formula; space group; case; theory; remark; result
Sr3InP3; Pnma, no. 62; hole carriers; HSE06 with spin–orbit coupling; -; "Seebeck coefficient α for a doping density of 1e+18/cm³ at 600 K 578 uV/K; Seebeck coefficient α for a doping density of 1e+19/cm³ at 600 K 382 uV/K; Seebeck coefficient α for a doping density of 1e+20/cm³ at 600 K 202 uV/K; Seebeck coefficient α for a doping density of 1e+21/cm³ at 600 K 87 uV/K"
BaSrLaBiO6; P-1; electrons; HSE06 with spin–orbit coupling; -; "Seebeck coefficient α for a doping density of 1e+18/cm³ at 900 K -645 uV/K; Seebeck coefficient α for a doping density of 1e+19/cm³ at 900 K -447 uV/K; Seebeck coefficient α for a doping density of 1e+20/cm³ at 900 K -258 uV/K; Seebeck coefficient α for a doping density of 1e+21/cm³ at 900 K -105 uV/K"
KPdPS4; P42/mnm, no. 136; at 300 K; r2SCAN+rVV10; -; "a-axis lattice thermal conductivity of a single 100 nm grain 1.4 W m⁻¹ K⁻¹; lattice thermal conductivity κ_L of an individual 100 nm crystallite along the b axis 1.4 W m⁻¹ K⁻¹; intragrain lattice thermal conductivity along c for a grain size of 100 nm 0.31 W m⁻¹ K⁻¹"
CuTiO3; P-1, no. 2; -; DFT (r2SCAN); -; "single-axis rms displacement u_rms (Cu, 0 K) 0.041 Å; single-axis rms displacement u_rms (Ti, 0 K) 0.040 Å; single-axis rms displacement u_rms (O, 0 K) 0.055 Å"
CuMgRhF6; P42nm; -; DFT (r2SCAN); -; "√⟨u_c²⟩ of F at 298 K 0.102 Å; rms thermal displacement of F atoms normal to the c axis at 298 K 0.118 Å"
Ca2SnO4; Imma, no. 74; -; DFT (r2SCAN); -; "closest Sn–O contact distance 2.04 Å; closest Ca–O contact distance 2.19 Å"
ordered AgIn0.5Ga0.5O2; P-3m1, no. 164; -; r2SCAN with spin–orbit coupling; The undoped crystal's own electrons and holes change the coefficient by 10 μV/K or more up to 10¹⁸ per cm³ at 600 K and up to 10¹⁹ at 900 K, and the second set's often at heavier doping and lower temperature too. Those values, of which some even have their sign reversed, hang on the gap, and on giving electrons and holes the same relaxation time. r2SCAN usually makes a gap too narrow. HSE06 gives these bands a gap of 1.74 eV; "S_undoped(600 K) -423 uV/K; S_undoped(900 K) -266 uV/K"
CaAg2F12; P-4m2, no. 115; -; r2SCAN and r2SCAN+rVV10; has imaginary modes; "electronic part of the relative permittivity (ε_el) 3.27; refraction index 1.81; birefringence Δn 0.012; reflectivity below the band gap 0.083; electronic polarizability volume 23.1 Å³ per formula unit; highest polar LO phonon frequency 680 cm-1"
Tl3AsO4; P63; at 300 K; DFT (r2SCAN); -; "frequency ω at which the normalized cumulative κ_L reaches 50% 17 cm-1; frequency ω at which the normalized cumulative κ_L reaches 90% 108 cm-1"
KNa3WO5; C2/m, no. 12; hole carriers; r2SCAN with spin–orbit coupling; The holes are so heavy that they may hop rather than move in bands, which the calculation assumes; "peak relaxation-time-normalized power factor at 300 K 9.1 ×10¹⁰ W/(m K² s); peak relaxation-time-normalized power factor at 600 K 9.4 ×10¹⁰ W/(m K² s); peak relaxation-time-normalized power factor at 900 K 9.4 ×10¹⁰ W/(m K² s)"
Ca2MgS3; P-3m1, no. 164; at 300 K; DFT (r2SCAN); -; "cubic anharmonic force as a percentage of the harmonic force at classical thermal displacements 17; percent of heat-carrying phonon scattering due to four-phonon processes 18; wave-like tunneling share of κ_L in percent 4"
SrCuIrO6; C2; -; DFT (r2SCAN); without LO-TO splitting; ω_max(Γ) 795 cm-1
Ca2SiO4; P21/c, no. 14; at 300 K; DFT (r2SCAN); -; "heat-carrier mean free path (median) 24 nm; median speed of heat-carrying phonons 3.5 km/s; median τ_ph (heat carriers) 5.8 ps"
CsLiCrO4; P21/c, no. 14; -; DFT (r2SCAN); -; "average self-force constant of Cs 30 N/m; average self-force constant of Li 74 N/m; average self-force constant of Cr 1025 N/m; average self-force constant of O 266 N/m"
Zn2Sn2As3N; C2; at 300 K; DFT (r2SCAN); -; "cubic anharmonic force as a percentage of the harmonic force at classical thermal displacements 18; percent of heat-carrying phonon scattering due to four-phonon processes 7; wave-like tunneling share of κ_L in percent 1"
Sc2SiS; R-3m, no. 166; -; DFT (r2SCAN); -; "vibrational free energy at 50 K 43 meV per atom; vibrational free energy at 100 K 42 meV per atom; vibrational free energy at 200 K 30 meV per atom; vibrational free energy at 298 K 9 meV per atom; vibrational free energy at 600 K -98 meV per atom; vibrational free energy at 1000 K -297 meV per atom"
PbFeO(BO3); Pnma; -; r2SCAN+U; -; computed bandgap 2.63 eV
La2Co2AlC; Immm; -; DFT (r2SCAN); -; computed bandgap 0.00 eV
CaAl2Si6O16; P1, no. 1; -; hybrid DFT (HSE06); -; "electronic part of the relative permittivity (ε_el) 2.26; refraction index 1.50; birefringence Δn 0.019; reflectivity below the band gap 0.040; electronic polarizability volume 24.8 Å³ per formula unit"
ordered Mg0.5Cd0.5S; P3m1, no. 156; -; DFT (r2SCAN); -; ε(0) 7.5
SrCaZnSbAs; Cmc21, no. 36; negative charge carriers (e⁻); r2SCAN with spin–orbit coupling; The undoped crystal's own electrons and holes change the coefficient by 10 μV/K or more up to 10¹⁸ per cm³ at 900 K, and the second set's often at heavier doping and lower temperature too. Those values hang on the gap, and on giving electrons and holes the same relaxation time. r2SCAN usually makes a gap too narrow. HSE06 gives these bands a gap of 0.83 eV; "Seebeck coefficient α for a doping density of 1e+18/cm³ at 600 K -487 uV/K; Seebeck coefficient α for a doping density of 1e+19/cm³ at 600 K -294 uV/K; Seebeck coefficient α for a doping density of 1e+20/cm³ at 600 K -123 uV/K"
YBiSe3; P21/m, no. 11; -; HSE06 with spin–orbit coupling; -; "S_undoped(600 K) -59 uV/K; S_undoped(900 K) -59 uV/K"
Ba3Fe2O5Te; P4/mmm, no. 123; -; DFT (r2SCAN); -; specific heat at constant volume at 298 K 0.330 J/g·K
rock-salt ScBi; Fm-3m, no. 225; -; r2SCAN+rVV10; -; formation energy -0.86 eV/atom